Computed values

crystal  case  method  density of states within about 0.2 eV of the Fermi energy [states/eV per atom]
Ti2Zn  (001) slab, ca. 11 Å thick  PBEsol  1.355